Simulation summary

The Al–vacancy complex (Al_B–V_N) in h-boron nitride (at the measured lattice, charge 0, spin 1/2, about C2 symmetry, nucleus: B with 2 N at 1.43 Å, with the most spin, mean of 2 alike) was studied in HSE, where its C_Q(¹¹B) equals 3.75 MHz, its quadrupolar asymmetry parameter η_Q equals 0.33, its integrated spin magnetization in the atom's Voronoi volume equals 0.339 electrons, its l = 0 projected spin population in the atom's PAW sphere equals 0.053 electrons and its p contribution to the site's PAW-sphere spin magnetisation equals 0.153 electrons.